Eu4 Mn1 S5 (I4/m) was studied in GGA-PBE, where its mean atomic volume equals 24 A^3/atom. Sb1 Te2 Tl1 (C2/m) was studied in r2SCAN+rVV10, where its G equals 14.2 GPa and its elastic modulus (E) equals 36.5 GPa. Fe1 I2 S2 Ti1 (Imm2) was studied in r2SCAN+rVV10, where its magnetic moment equals 0.0 μ_B/atom. Ba1 Ge1 O1 S2 (Ama2) was studied in r2SCAN+rVV10, where its mean atomic volume equals 25 A^3/atom.